At the DFT (r2SCAN) level, CaGdNi2P2 [P63/mmc] shows an ε2^inter(0.5 eV) of 27, an ε2^inter(0.75 eV) of 30, an ε2^inter(1 eV) of 19, an ε2^inter(1.25 eV) of 13, an ε2^inter(1.5 eV) of 9.9 and an ε2^inter(2 eV) of 12.
At the r²SCAN shifted to the HSE06 gap level, N6Si2Sr5 [C2/m] shows a n∞ of 2.16, an electronic part of the relative permittivity (εel) of 4.65, an index of refraction n for 589 nm light of 2.25, an optical anisotropy Δn in the long-wavelength limit of 0.049, a birefringence (λ = 589 nm) of 0.082 and a constringence of 16.
At the r²SCAN+rVV10 level, BiSr [C2/m] shows an abs(CQ) for Bi of 1015 MHz and a frequency of the uppermost Bi NQR line of 169 MHz.
According to DFT (r2SCAN), Ca3CoGa3Ge2 [P-62m] has a germanium 4s occupation number per atom of 1.5, an occupied Ge 4s band center relative to the Fermi level of -8.08 eV, a germanium 4p occupation number per atom of 3.5 and an occupied Ge 4p band center relative to the Fermi level of -1.94 eV.
At the DFT (r2SCAN) level, orthorhombic Sn5Ti6 shows a B0 of 108 GPa.
According to r²SCAN+rVV10, C10H12O8 [P-1] has a DOS effective mass md* of the conduction band of 9.2 m_0, a Nc at 300 K of 7e+20 cm⁻³, an energy difference between the first and second conduction bands of 2.11 eV, a hole mass of 9.8 m_0, a density-of-states mass md* for holes of 8.8 m_0 and a hole effective density of states (Nv) at 300 K of 6.6e+20 cm⁻³.
According to r²SCAN+rVV10, C17H17N3Zn [C2/c] has a volume of 9.3 A^3/atom.
According to r²SCAN+U, Cu6GdNaO8 [Pm-3] has a mean Bader atomic volume of sodium of 7.1 Å³, a mean Bader atomic volume of gadolinium of 12.8 Å³, a mean Bader atomic volume of copper of 10.3 Å³ and a mean Bader atomic volume of oxygen of 11.2 Å³.
At the r²SCAN+U level, NbO6TaV [P-31c] shows an in-plane electron effective mass m*ab of 2.4 m_0 and an electron effective mass along the c axis of 1.0 m_0.
According to r²SCAN+rVV10, La4GaBiO [Cmcm] has a principal EFG component Vzz at the Ga site of -2.06 ×10²¹ V/m², a η of the EFG at Ga of 0.77, an abs(CQ) for Ga of 8.52 MHz, a frequency of the uppermost Ga NQR line of 4.66 MHz, a principal EFG component Vzz at the Bi site of 13.0 ×10²¹ V/m² and a η of the EFG at Bi of 0.36.
According to DFT (r2SCAN), V2CoIrSi2 [Pm] has a splitting of the top two valence bands of 0.00 eV.
At the DFT (r2SCAN) level, Ga2SY4 [C2/m] (remark: metallic, and in good metals electrons carry most of the heat) shows a ratio of bulk modulus to shear modulus of 1.61, a longitudinal acoustic velocity of 4.97 km/s, a transverse wave speed cT of 2.90 km/s, an average speed of sound of 3.21 km/s, a TD of 329 K and a minimum lattice thermal conductivity of 0.71 W/m·K.
According to hybrid DFT (HSE06), RbTl2BrF2 [P21/m] has a computed smallest valence-to-conduction band separation at the same k-point of 4.13 eV, a computed energy gap including spin-orbit interaction of 3.61 eV and a computed smallest same-k valence-to-conduction gap with SOC of 3.87 eV.
According to DFT (r2SCAN), H2Ni2Th [P6/mmm] has a spectral extent of optical hyperbolicity of 0.00 eV and an absorptive part ε2 of the interband dielectric function averaged from 800 to 2500 nm of 41.
At the DFT (r2SCAN) level, CaGa5Ir [P4/mmm] shows a real part of the relative permittivity at 633 nm of -8.4 and an imaginary part of the dielectric function at 633 nm of 27.
At the DFT (r2SCAN) level, IrNb2V3 [P63/mmc] shows a 11 component of the elastic stiffness tensor in Voigt notation of 339 GPa, a 12 component of the elastic stiffness tensor in Voigt notation of 161 GPa, a 13 component of the elastic stiffness tensor in Voigt notation of 166 GPa, a 33 component of the elastic stiffness tensor in Voigt notation of 402 GPa and a 44 component of the elastic stiffness tensor in Voigt notation of 88.6 GPa.